Computed values

| Compound | Space group | Functional | E_f [eV per atom] |
|---|---|---|---|
| Fe4IrGa5 | P4/mmm | SevenNet-l3i5 (machine-learned potential) | -0.17 |